First-principles data

- hafnium niobium selenide (HfNbSe4) (#160): r²SCAN+rVV10 (remark: the magnetic order is undecided) net spin moment 0.15 Bohr magnetons per atom
- Bi2Ge2TeSe4 (#164): r²SCAN+D4 net spin moment 0.00 Bohr magnetons per atom
- TiW2Cu2 intermetallic (#129): DFT-PBE net spin moment 0.00 Bohr magnetons per atom
- TlIn3Cl4 (R3): r²SCAN+rVV10 net spin moment 0.00 Bohr magnetons per atom